Computed values

1. Zr$_2$TiVN$_4$ (space group No. 160), (11$\bar{2}$0) surface, thickness t = 7.7 Å: HSE06 work function 2.84 eV
2. SnSb$_2$Te$_4$ (space group No. 166), vanadium at the Sb position, 1 out of 8: GGA-PBEsol (remark: doubtful: it includes the strain energy of another functional's geometry) substitution energy 0.11 eV
3. Y$_2$GaSnGe (space group No. 11), point defect $\mathrm{Al_{Ga}}$, 1 out of 6: LDA (remark: doubtful: it includes the strain energy of another functional's geometry) substitution energy 0.41 eV
4. Pt$_2$NiZn (space group No. 139): r2SCAN+SOC net magnetic moment 0.33 μB/atom
5. RaB$_2$SnO$_6$ (space group No. 148), point defect $\mathrm{B_{i}}^{×}$, 40-atom supercell: optB88-vdW calculated widest gap near the Fermi level 2.761 eV
6. Pb$_4$GeTe$_5$ (space group No. 79): GGA-PBEsol formation energy -0.30 eV/atom
7. Nb$_2$In$_5$ (space group No. 127), (100) surface, thickness t = 5.0 Å: r²SCAN work function 4.48 eV
8. Ba$_5$Ga$_5$Sn (space group No. 187), point defect $\mathrm{Ba_{i}}^{×}$, 33-site supercell, all Δμ = 0 relative to the elemental phases: HSE06 (remark: doubtful: it includes the strain energy of another functional's geometry) formation energy 2.46 eV
9. Cu$_2$SiTe$_3$ (space group No. 44): GGA-PBEsol volume 25.4 Å³/atom
10. CuBS2 (space group I-42d), Ru substituting for Cu, 1 in 10: r²SCAN net spin moment of the cell 1 μB, largest spin moment on one atom 0.613 μB
11. PdAu$_2$Cu$_2$Zn$_2$ (space group No. 12), (001) surface, thickness t = 18.8 Å: r²SCAN density of states within about 0.2 eV of the Fermi level 0.267 states/eV per atom
12. Ba$_4$AgAuO$_6$ (space group No. 63), point defect $\mathrm{S_{O}}$ (site 3 of 3), 1 out of 12: SevenNet-0+D3(BJ) (machine-learned potential) substitution energy 1.23 eV